Calculated properties

compound; theory; log₁₀ of the forward rate constant kf (s⁻¹) at 200 °C; log₁₀ of the forward rate constant kf (s⁻¹) at 300 °C; log₁₀ of the forward rate constant kf (s⁻¹) at 400 °C; log10 of the reverse rate constant in s⁻¹ at 300 °C, per site at unit coverages
*CH₃CH(CH₃)CH₂C(CH₃)CH₃ → *CH₃CH(CH₃)CHC(CH₃)CH₃ + *H over Ru(0001); harmonic transition-state theory on RPBE//rev-vdW-DF2; 11.0; 11.4; 11.6; 7.4